Calculated properties

At the r2SCAN+SOC level, Bi$_3$O$_4$F (P2/c, #13) shows a spin-orbit-induced spin splitting in the valence band of 0.00 meV, a k-linear spin-splitting coefficient of the valence band of 0.00 eV Å, a magnitude of the conduction-band spin splitting of 0.00 meV and a spin-splitting parameter α of the conduction band of 0.00 eV Å.
According to r2SCAN+SOC, RbBiTeSe (R3m) has a spin-orbit-induced spin splitting in the valence band of 50 meV, a magnitude of the conduction-band spin splitting of 0.00 meV and a spin-splitting parameter α of the conduction band of 0.07 eV Å.
According to r2SCAN+SOC, Ca$_5$BC$_4$Cl$_3$ (Cmcm, #63) has a spin-orbit-induced spin splitting in the valence band of 0.00 meV, a k-linear spin-splitting coefficient of the valence band of 0.00 eV Å, a magnitude of the conduction-band spin splitting of 0.00 meV and a spin-splitting parameter α of the conduction band of 0.00 eV Å.
According to r2SCAN+SOC, In$_5$CuS$_8$ (C2, #5) has a spin-orbit-induced spin splitting in the valence band of 0.00 meV, a k-linear spin-splitting coefficient of the valence band of 0.09 eV Å and a magnitude of the conduction-band spin splitting of 0.00 meV.
At the r2SCAN+SOC level, NbKOI$_4$ (C2, #5) shows a spin-orbit-induced spin splitting in the valence band of 45 meV, a magnitude of the conduction-band spin splitting of 8 meV and a spin-splitting parameter α of the conduction band of 0.11 eV Å.
According to r2SCAN+SOC, CuBa$_2$PO (P2$_1$/m, #11) has a spin-orbit-induced spin splitting in the valence band of 0.00 meV, a k-linear spin-splitting coefficient of the valence band of 0.00 eV Å, a magnitude of the conduction-band spin splitting of 0.00 meV and a spin-splitting parameter α of the conduction band of 0.00 eV Å.
According to r2SCAN+SOC, Cs2ZnFe(CN)6 (Fm-3m) has a spin-orbit-induced spin splitting in the valence band of 0.00 meV, a k-linear spin-splitting coefficient of the valence band of 0.00 eV Å, a magnitude of the conduction-band spin splitting of 0.00 meV and a spin-splitting parameter α of the conduction band of 0.00 eV Å.
According to r2SCAN+SOC, SnMgGe$_2$Cl$_8$ (P$\bar{1}$, #2) has a spin-orbit-induced spin splitting in the valence band of 0.00 meV, a k-linear spin-splitting coefficient of the valence band of 0.00 eV Å, a magnitude of the conduction-band spin splitting of 0.00 meV and a spin-splitting parameter α of the conduction band of 0.00 eV Å.
According to r2SCAN+SOC, Ta$_2$PbTl$_2$O$_7$ (I4/mmm, #139) has a spin-orbit-induced spin splitting in the valence band of 0.00 meV, a k-linear spin-splitting coefficient of the valence band of 0.00 eV Å, a magnitude of the conduction-band spin splitting of 0.00 meV and a spin-splitting parameter α of the conduction band of 0.00 eV Å.
According to r2SCAN+SOC, PtLiKBr$_6$ (P312, #149) has a spin-orbit-induced spin splitting in the valence band of 180 meV and a magnitude of the conduction-band spin splitting of 30 meV.
At the r2SCAN+SOC level, RuK$_3$H$_7$ (Fmm2, #42) shows a spin-orbit-induced spin splitting in the valence band of 0.00 meV and a magnitude of the conduction-band spin splitting of 0.00 meV.
According to r2SCAN+SOC, CuLaCs$_2$Cl$_6$ (Fm$\bar{3}$m, #225) has a spin-orbit-induced spin splitting in the valence band of 0.00 meV, a k-linear spin-splitting coefficient of the valence band of 0.00 eV Å, a magnitude of the conduction-band spin splitting of 0.00 meV and a spin-splitting parameter α of the conduction band of 0.00 eV Å.
At the r2SCAN+SOC level, ZrCl4 (P2/c) shows a spin-orbit-induced spin splitting in the valence band of 0.00 meV, a k-linear spin-splitting coefficient of the valence band of 0.00 eV Å, a magnitude of the conduction-band spin splitting of 0.00 meV and a spin-splitting parameter α of the conduction band of 0.00 eV Å.
According to r2SCAN+SOC, TaAuF$_6$ (R$\bar{3}$, #148) has a spin-orbit-induced spin splitting in the valence band of 0.00 meV, a k-linear spin-splitting coefficient of the valence band of 0.00 eV Å, a magnitude of the conduction-band spin splitting of 0.00 meV and a spin-splitting parameter α of the conduction band of 0.00 eV Å.
According to r2SCAN+SOC, SnGaLiF$_6$ (P312, #149) has a spin-orbit-induced spin splitting in the valence band of 1 meV, a magnitude of the conduction-band spin splitting of 4 meV and a spin-splitting parameter α of the conduction band of 0.14 eV Å.
At the r2SCAN+SOC level, YLiS$_2$ (R$\bar{3}$m, #166) shows a spin-orbit-induced spin splitting in the valence band of 0.00 meV, a k-linear spin-splitting coefficient of the valence band of 0.00 eV Å, a magnitude of the conduction-band spin splitting of 0.00 meV and a spin-splitting parameter α of the conduction band of 0.00 eV Å.